compound; case; theory; remark; minimum Zr–O bond length [Å]; maximum Zr–O bond length [Å]; Zr(surface)-Cl(adsorbate) bond distance [Å]
hydroxyl-covered monoclinic ZrO2(001) with a bridging OH density of 7.5 × 10¹⁴ cm⁻²; "surface Zr atom (bonded to 6 O, and to Cl of the adsorbate; 1.1 Å below the adsorbate-free surface's top heavy atom) beside the adsorbed product of the step O-H* + AlMe2Cl → O-AlMeCl* + CH4, at a coverage of 0.93/nm²"; r²SCAN+rVV10; the product may have lower forms; 2.00; 2.34; 2.71